Calculations on trigonal Ba2HfSnO6 (P-3m1) with DFT-HSE06 yield a theoretical minimum vertical gap between the valence and conduction bands of 5.62 eV, a theoretical band gap with SOC of 5.63 eV, a mass density of 7.47 g/cm3 and an energy above the convex hull of competing phases of 53 meV/atom. Calculations on Rb3K5Be8O12 (R3) with r2SCAN+rVV10 yield a shear modulus of elasticity of 17 GPa and a Young's modulus of 47 GPa. Calculations on monoclinic CuMnF4 (P21) with r2SCAN+U yield an average volume per atom of 11.3 Å^3/atom. With an optimally tuned hybrid (PBE-based), we obtain for BaHPO4·H2O (P1) an optimally tuned short-range exact-exchange fraction of 34.2 % and a ⟨r²⟩ − ⟨r⟩² of the Wannier function used for tuning of 1.09 Å². With DFT-r2SCAN, we obtain for cubic BaLaMnFeO6 (F-43m) a heat of formation of -2.67 eV atom⁻¹. Calculations on hexagonal YMn6AlGe5 (P-6m2) with DFT-r2SCAN yield a largest local moment of 3.19 μ_B, a net magnetization of 0.00 T, an absolute DOS spin polarization at E_F of 0.0 % and an energy by which FM order is favored over the best competing order of -35 meV per magnetic atom. With r2SCAN+U, we obtain for Na3UO4 (Cmmm) a theoretical minimum vertical gap between the valence and conduction bands of 2.19 eV. With DFT-r2SCAN, we obtain for tetragonal Ta3Ni4 (I4/mmm) a net spin moment of 0.00 Bohr magnetons per atom. With r2SCAN+U, we obtain for Ni2MnTeO6 (R3) a largest local moment of 4.16 μ_B, a net magnetization of 0.00 T and an energy by which FM order is favored over the best competing order of -20.8 meV per magnetic atom. Calculations on orthorhombic NiCl2 (nickel chloride) (Imm2) with r2SCAN+U+rVV10 yield a heat of formation of -0.93 eV atom⁻¹. When NiCl2 (trigonal, R-3m) is measured, the formation enthalpy is -305 kJ/mol, or -1.05 eV/atom (298 K). Calculations on Fe2TiO5 (Cmcm) with DFT-PBE yield a heat of formation of -1.90 eV atom⁻¹. As measured, it has a formation enthalpy of -1753.5 kJ/mol, or -2.2717 eV/atom (pseudobrookite, 298 K). Calculations on ZrAl3C3 (R3m) with DFT-r2SCAN yield an average volume per atom of 11.7 Å^3/atom. With DFT-r2SCAN, we obtain for rhombohedral Cr2CCl2 (R-3m) a mass density of 4.04 g/cm3 and a cohesive energy of the solid of 4.26 eV atom⁻¹. Calculations on rhombohedral Ni4TeSe3S4 (R3) with DFT-r2SCAN yield a heat of formation of -0.32 eV atom⁻¹. With r2SCAN+D4, we obtain for As4TeSeS3 (P-1) a net spin moment of 0.00 Bohr magnetons per atom. With DFT-PBE, we obtain for ZrV2 (P63/mmc) a heat of formation of 0.03 eV atom⁻¹. Calculations on trigonal MnFeGe (P-3m1) with DFT-r2SCAN yield a shear modulus of elasticity of 56 GPa and a Young's modulus of 141 GPa. With r2SCAN+D4, we obtain for HgBrCl (Cmc21) a mass density of 5.70 g/cm3 and an energy above the convex hull of competing phases of 5 meV/atom. As measured, HgBrCl (phase not stated) has a density of 5.72 g/cm³. With DFT-r2SCAN, we obtain for CsTcH8 (Cc) a q_Bader(H) of -0.23 e. Calculations on Cr2SbPSe6 (Pmn21) with DFT-PBE yield a net spin moment of 0.60 Bohr magnetons per atom. With DFT-r2SCAN, we obtain for orthorhombic CdMnS2 (Pna21) a maximum altermagnetic spin splitting of 0.07 eV, an average altermagnetic spin splitting of 0.010 eV and a stabilization energy of the best altermagnetic state over the best non-altermagnetic state of 21.7 meV per magnetic atom. Calculations on rock-salt zirconium monosulfide with DFT-PBE yield a mass density of 5.73 g/cm3, a cohesive energy of the solid of 6.02 eV atom⁻¹ and a DOS at E_F of 0.69 per eV per atom. Calculations on monoclinic Hg4CdS5 (C2) with DFT-r2SCAN yield a heat of formation of -0.33 eV atom⁻¹. With DFT-r2SCAN, we obtain for trigonal ScTiVMoC4 (P3m1) a mass density of 5.81 g/cm3, a cohesive energy of the solid of 6.75 eV atom⁻¹ and a DOS at E_F of 0.38 per eV per atom. Calculations on rhombohedral BaSn3 (R-3m) with DFT-r2SCAN yield a mass density of 6.44 g/cm3, an energy above the convex hull of competing phases of 61 meV/atom, a cohesive energy of the solid of 3.42 eV atom⁻¹ and a DOS at E_F of 0.45 per eV per atom. With PBEsol+U+V, we obtain for monoclinic Li2CoTcO4 (C2) (element: Tc) an average U value from linear response theory of 4.43 eV, an average metal–ligand intersite Hubbard V from linear response of 0.87 eV and a d-projected weight at the valence-band maximum (VBM) within PBEsol+U+V of 25 %. Calculations on orthorhombic NaFe3O5 (Pnnm) with r2SCAN+U yield a net spin moment of 0.00 Bohr magnetons per atom. Calculations on tetragonal NaSbSe2 (P41212) with diffusion Monte Carlo on cohesion (with LDA's fixed nodes, against r2SCAN+rVV10) yield a ΔE_coh (DMC − DFT) of -0.16 eV atom⁻¹. Calculations on hexagonal GdBeGe (P-6m2) with DFT-r2SCAN yield a largest local moment of 7.22 μ_B, a net magnetization of 1.59 T, an absolute DOS spin polarization at E_F of 38 % and an energy by which FM order is favored over the best competing order of 18 meV per magnetic atom. With DFT (HSE06), we obtain for ZnNi2O3 (P-3m1) (start: HSE06) an E_g (HSE06 starting point for G₀W₀) of 3.69 eV. Calculations on UPuO4 (P4/mmm) with DFT-r2SCAN yield a mean Li half-cell voltage on discharge to 0.05 V of 0.23 V, a specific capacity for lithium down to 0.05 V of 393 mAh/g and a volumetric change when discharged against lithium to a 0.05 V cut-off of 77 %. Calculations on orthorhombic CsKSr2Cl6 (Immm) with DFT-r2SCAN yield a net spin moment of 0.00 Bohr magnetons per atom.